DFT results

DD-RSH-CAM with spin-orbit coupling predicts that AsTeS2 (P1) has a calculated excess of the least direct gap over the band gap by DD-RSH-CAM of 0.33 eV.